| compound | symmetry | case | theory | remark | result |
|---|---|---|---|---|---|
| orthorhombic TaW | Cmmm | - | DFT (PBE) | - | unit-cell parameter a 3.241 angstrom; b-axis lattice constant 4.628 angstrom; cell length c 4.544 angstrom; crystal density 17.77 g cm⁻³; mean nearest-neighbor separation 2.791 angstrom; separation of the closest pair of atoms 2.791 angstrom |
| trigonal ordered ZrS0.5SeTe0.5 | P3m1 | Bi atom occupying a Te lattice site (Bi_Te) (site 2 of 2), 1 in 8 | r2SCAN+D3(BJ) | - | unit-cell parameter a 3.694 angstrom; cell length c 26.41 angstrom; average of the 3 shortest interatomic distances from the doping site 3.222 angstrom; per-atom volume change ΔV/V0 -0.585 % |
| NaHS (sodium hydrosulfide) | - | film with its surfaces parallel to the (100) planes, about 11 Å thick (on the ordered crystal's own axes) | DFT (PBEsol) | - | unit-cell parameter a 4.492 angstrom; b-axis lattice constant 5.857 angstrom; thickness between the outermost atoms 9.391 angstrom |
| trigonal TiSi5C6 | P3m1 | - | DFT (PBEsol) | - | unit-cell parameter a 3.108 angstrom; cell length c 15.43 angstrom |
| trigonal selenium | P3_221 | Bi substitutional (Bi_Se), 1 in 27 | DFT (PBEsol) | doubtful: the k-mesh, or the interpolation on it, may be too coarse | unit-cell parameter a 4.107 angstrom; cell length c 5.169 angstrom; average of the 2 shortest interatomic distances from the doping site 2.747 angstrom; per-atom volume change ΔV/V0 1.419 % |
| trigonal Al2NP | P3m1 | - | DFT-LDA | - | unit-cell parameter a 3.447 angstrom; cell length c 17.14 angstrom |
| trigonal ordered Mo0.5W0.5Se2 | P-3m1 | vanadium atom occupying a W lattice site, 1 in 6 | PBE+D3(BJ) | - | unit-cell parameter a 3.284 angstrom; cell length c 25.33 angstrom; average of the 6 shortest interatomic distances from the doping site 2.482 angstrom; per-atom volume change ΔV/V0 -0.527 % |
| rhombohedral ordered In0.6Al0.4As0.2Sb0.8 | R3m | - | DFT (PBEsol) | - | unit-cell parameter a 4.443 angstrom; cell length c 54.59 angstrom; crystal density 5.127 g cm⁻³; mean nearest-neighbor separation 2.693 angstrom; separation of the closest pair of atoms 2.638 angstrom |
| Li2GaPTe | - | film with its surfaces parallel to the (110) planes, about 10 Å thick (on the ordered crystal's own axes) | DFT (PBE) | - | unit-cell parameter a 5.123 angstrom; b-axis lattice constant 7.803 angstrom; mean nearest-neighbor separation 2.539 angstrom; thickness between the outermost atoms 7.864 angstrom |
| BeSnAs2 | R3m | - | DFT (PBE) | - | unit-cell parameter a 4.005 angstrom; cell length c 19.80 angstrom; crystal density 5.028 g cm⁻³; mean nearest-neighbor separation 2.410 angstrom; separation of the closest pair of atoms 2.343 angstrom |
| orthorhombic Ta5B6 | Cmmm | N atom occupying a B lattice site (N_B) (site 3 of 3), 16.7% N | r2SCAN meta-GGA | - | unit-cell parameter a 3.091 angstrom; b-axis lattice constant 24.61 angstrom; cell length c 3.178 angstrom; average of the 2 shortest interatomic distances from the doping site 2.145 angstrom; per-atom volume change ΔV/V0 3.280 % |
| rhombohedral ordered In0.5Ga1.5O3 | R3 | - | DFT (PBEsol) | - | unit-cell parameter a 5.136 angstrom; cell length c 13.70 angstrom |